r2SCAN+rVV10 gives Rb2SnI6 (space group Fm-3m) a bulk modulus of 15 GPa. DFT-r2SCAN predicts that LaGaN (space group Cmcm) has a mean Bader basin volume (La) of 20.6 Å³, a mean Bader basin volume (Ga) of 18.6 Å³ and a mean Bader basin volume (N) of 15.5 Å³.